Computed values

HSE06 hybrid DFT run on monoclinic CdHg2S3 (Cc, No. 9) finished: volume = 25.8 Å³/atom